ScCoAl2 [Cmcm] by r2SCAN => 11 component of the elastic stiffness tensor in Voigt notation 182 GPa, 12 component of the elastic stiffness tensor in Voigt notation 74.9 GPa, 13 component of the elastic stiffness tensor in Voigt notation 104 GPa, 22 component of the elastic stiffness tensor in Voigt notation 165 GPa, 23 component of the elastic stiffness tensor in Voigt notation 77.4 GPa, 33 component of the elastic stiffness tensor in Voigt notation 169 GPa
Fe4Ir2AlSi [P-4m2] by r2SCAN => 11 component of the elastic stiffness tensor in Voigt notation 345 GPa, 12 component of the elastic stiffness tensor in Voigt notation 84.9 GPa, 13 component of the elastic stiffness tensor in Voigt notation 193 GPa, 33 component of the elastic stiffness tensor in Voigt notation 232 GPa, 44 component of the elastic stiffness tensor in Voigt notation 130 GPa, 66 component of the elastic stiffness tensor in Voigt notation 26.7 GPa